With HSE06, we obtain for a vanadium dopant on a W site in monoclinic strontium cobalt tungstate (1 out of 4) a theoretical energy gap between occupied and unoccupied states of 1.114 eV, a net spin magnetic moment per cell of 13 Bohr magnetons and a highest spin magnetic moment among all atomic sites of 3.171 Bohr magnetons. Calculations on the neutral Pb self-interstitial in MgPb₂S₂Se (I4/mmm) (cell size N_atoms = 30) with M11 yield a theoretical energy gap between occupied and unoccupied states of 4.653 eV. Calculations on P substituting for N (site 1 of 7) in Ta2Nb3V2N7 (P3m1) (14.3% P) with LDA yield a theoretical energy gap between occupied and unoccupied states of 0.000 eV. Calculations on InAl₅P₃Sb₃ (P3m1) with SCAN yield a theoretical energy gap between occupied and unoccupied states of 0.019 eV. Calculations on a Cl dopant on a F site (next to 1 Fe and 2 Mg) in MgFeF₄ (C2/c) (1 out of 16) with HSE06 yield a theoretical energy gap between occupied and unoccupied states of 3.927 eV, a net spin magnetic moment per cell of 16 Bohr magnetons and a highest spin magnetic moment among all atomic sites of 3.603 Bohr magnetons. With B3PW91, we obtain for a neutral Fe-on-Pd antisite in PdFeCl4 (I-4) (24-atom cell) a theoretical energy gap between occupied and unoccupied states of 1.726 eV, a net spin magnetic moment per cell of 20 Bohr magnetons and a highest spin magnetic moment among all atomic sites of 3.635 Bohr magnetons. With WC, we obtain for a Cd dopant on a Ga site in SC16 gallium arsenide (1 out of 16) a theoretical energy gap between occupied and unoccupied states of 0.000 eV. Calculations on P substituting for O in AsOF (P21/c) (12.5% P) with HSE06+D3(BJ) yield a theoretical energy gap between occupied and unoccupied states of 2.179 eV, a net spin magnetic moment per cell of 1 Bohr magnetons and a highest spin magnetic moment among all atomic sites of 0.382 Bohr magnetons.